Computed values

| Compound | System | Theory | Bond length from Nb to oxo [Å] | Shortest bond length from Nb to hydroxide [Å] | Longest bond length from Nb to hydroxide [Å] | Bond length from Nb to water [Å] |
|---|---|---|---|---|---|---|
| [NbO(OH)4(H2O)]⁻(aq) | distorted octahedron, spin multiplicity 1 | B3LYP-D4/C-PCM with no outer waters | 1.757 | 1.982 | 2.035 | 2.583 |